DFT results

We ran r2SCAN+rVV10 on tetragonal (P42/nmc) HfO2 with Y on 6.25% of the cation sites and Ta on 6.25% of the cation sites (clamped to the polar phase's (001) plane at -2% biaxial strain, in its own lowest orientation, one quasi-random Hf28Y2Ta2O64 cell) (remark: the tetragonal cell is distorted, and is tetragonal only on average) and found that its average bond length l_av of Y is 2.294 Å.